Simulation summary

NbMo2 [Fmmm] | r²SCAN | absorption of a small sphere in water (400 to 700 nm) 10 μm²/μm³ | absorption of a small sphere in water (700 to 1350 nm) 3.6 μm²/μm³
W2Al5 [P4/mbm] | r²SCAN | absorption of a small sphere in water (400 to 700 nm) 15 μm²/μm³ | absorption of a small sphere in water (700 to 1350 nm) 4.9 μm²/μm³
Zr5Zn4Si4 [I4/m] | r²SCAN | absorption of a small sphere in water (400 to 700 nm) 11 μm²/μm³ | absorption of a small sphere in water (700 to 1350 nm) 5.1 μm²/μm³
SrPdScSe3 [Cmcm, #63] | r²SCAN | absorption of a small sphere in water (400 to 700 nm) 12 μm²/μm³ | absorption of a small sphere in water (700 to 1350 nm) 7.1 μm²/μm³
TiV2Co [Immm, #71] | r²SCAN | absorption of a small sphere in water (400 to 700 nm) 10 μm²/μm³ | absorption of a small sphere in water (700 to 1350 nm) 3.6 μm²/μm³
Ba2Ni2Ga [R-3m] | r2SCAN+rVV10 | absorption of a small sphere in water (400 to 700 nm) 25 μm²/μm³ | absorption of a small sphere in water (700 to 1350 nm) 8.5 μm²/μm³
RuPd8 [I4/mmm, #139] | r²SCAN | absorption of a small sphere in water (400 to 700 nm) 12 μm²/μm³ | absorption of a small sphere in water (700 to 1350 nm) 2.7 μm²/μm³
WRh2Pt [I4/mmm, #139] | r²SCAN | absorption of a small sphere in water (400 to 700 nm) 6.5 μm²/μm³ | absorption of a small sphere in water (700 to 1350 nm) 3.6 μm²/μm³
Pd8Pt2Bi [C2/m, #12] | r²SCAN | absorption of a small sphere in water (400 to 700 nm) 16 μm²/μm³ | absorption of a small sphere in water (700 to 1350 nm) 3.1 μm²/μm³
SrCa3Pt8 [R3m] | r²SCAN | absorption of a small sphere in water (400 to 700 nm) 20 μm²/μm³ | absorption of a small sphere in water (700 to 1350 nm) 4.9 μm²/μm³
LaPd2Ag [R-3m] | r²SCAN | absorption of a small sphere in water (400 to 700 nm) 19 μm²/μm³ | absorption of a small sphere in water (700 to 1350 nm) 7.8 μm²/μm³
SrNiGaGe2 [I-4m2, #119] | r²SCAN | absorption of a small sphere in water (400 to 700 nm) 17 μm²/μm³ | absorption of a small sphere in water (700 to 1350 nm) 5.5 μm²/μm³
CaLaAuIn [F-43m, #216] | r²SCAN | absorption of a small sphere in water (400 to 700 nm) 30 μm²/μm³ | absorption of a small sphere in water (700 to 1350 nm) 7.1 μm²/μm³
LaY3Sb4 [Cmmm, #65] | r2SCAN+rVV10 | absorption of a small sphere in water (400 to 700 nm) 12 μm²/μm³ | absorption of a small sphere in water (700 to 1350 nm) 4.7 μm²/μm³
Ca2Ir4Ge3As [P-4m2, #115] | r²SCAN | absorption of a small sphere in water (400 to 700 nm) 21 μm²/μm³ | absorption of a small sphere in water (700 to 1350 nm) 5.5 μm²/μm³
La6RhIr2Pd [R3, #146] | r²SCAN | absorption of a small sphere in water (400 to 700 nm) 15 μm²/μm³ | absorption of a small sphere in water (700 to 1350 nm) 6.3 μm²/μm³
LaYIn6 [P4/mmm, #123] | r²SCAN | absorption of a small sphere in water (400 to 700 nm) 15 μm²/μm³ | absorption of a small sphere in water (700 to 1350 nm) 3.5 μm²/μm³
HfCu6Ga6 [Immm, #71] | r²SCAN | absorption of a small sphere in water (400 to 700 nm) 11 μm²/μm³ | absorption of a small sphere in water (700 to 1350 nm) 4.7 μm²/μm³
TiNiAs [Pnma, #62] | r²SCAN | absorption of a small sphere in water (400 to 700 nm) 13 μm²/μm³ | absorption of a small sphere in water (700 to 1350 nm) 4.7 μm²/μm³
Sc6PdGa5 [Cmmm, #65] | r²SCAN | absorption of a small sphere in water (400 to 700 nm) 15 μm²/μm³ | absorption of a small sphere in water (700 to 1350 nm) 4.6 μm²/μm³
YAg4Ga2 [Cmmm] | r²SCAN | absorption of a small sphere in water (400 to 700 nm) 29 μm²/μm³ | absorption of a small sphere in water (700 to 1350 nm) 4.4 μm²/μm³
Ta3Mo [P21/m] | r²SCAN | absorption of a small sphere in water (400 to 700 nm) 13 μm²/μm³ | absorption of a small sphere in water (700 to 1350 nm) 4.9 μm²/μm³
NdCoSi2 [Cmcm, #63] | r²SCAN | absorption of a small sphere in water (400 to 700 nm) 15 μm²/μm³ | absorption of a small sphere in water (700 to 1350 nm) 8.3 μm²/μm³
WMo2 [C2/m, #12] | r²SCAN | absorption of a small sphere in water (400 to 700 nm) 9.1 μm²/μm³ | absorption of a small sphere in water (700 to 1350 nm) 4.9 μm²/μm³
Ba3Ni2Zn4 [C2/m, #12] | r²SCAN | absorption of a small sphere in water (400 to 700 nm) 25 μm²/μm³ | absorption of a small sphere in water (700 to 1350 nm) 6.0 μm²/μm³
CaNiAl3 [Pnma] | r²SCAN | absorption of a small sphere in water (400 to 700 nm) 14 μm²/μm³ | absorption of a small sphere in water (700 to 1350 nm) 6.0 μm²/μm³
BaBi2As2 [R-3m, #166] | r2SCAN+rVV10 | absorption of a small sphere in water (400 to 700 nm) 12 μm²/μm³ | absorption of a small sphere in water (700 to 1350 nm) 7.0 μm²/μm³
BaCuAgGe2 [I-4m2, #119] | r²SCAN | absorption of a small sphere in water (400 to 700 nm) 18 μm²/μm³ | absorption of a small sphere in water (700 to 1350 nm) 11 μm²/μm³
Ca2Cu3AuGe4 [P-4m2] | r²SCAN | absorption of a small sphere in water (400 to 700 nm) 26 μm²/μm³ | absorption of a small sphere in water (700 to 1350 nm) 4.4 μm²/μm³
Ta2Ru3Zn [P4/mmm, #123] | r²SCAN | absorption of a small sphere in water (400 to 700 nm) 7.5 μm²/μm³ | absorption of a small sphere in water (700 to 1350 nm) 2.7 μm²/μm³
MnCoP [Pnma, #62] | r²SCAN | absorption of a small sphere in water (400 to 700 nm) 13 μm²/μm³ | absorption of a small sphere in water (700 to 1350 nm) 3.8 μm²/μm³
AgZn3Ga [Cmcm, #63] | r²SCAN | absorption of a small sphere in water (400 to 700 nm) 6.7 μm²/μm³ | absorption of a small sphere in water (700 to 1350 nm) 2.8 μm²/μm³